Computed values

Formula & Symmetry & System & Functional & sum of C atomic spin populations [electrons] & sum of Cl atomic spin populations [electrons] & sum of P atomic spin populations [electrons] & sum of Si atomic spin populations [electrons] \\
\hline
4H-SiC & P63mc & Cl on C's site next to P on Si's site, 4H polytype, charge +1, spin 1/2, on the hexagonal site of C and the hexagonal site of Si, about Cs symmetry & DD-PBE0 on HSE06 geometries & 0.27 & 0.02 & 0.00 & 0.71 \\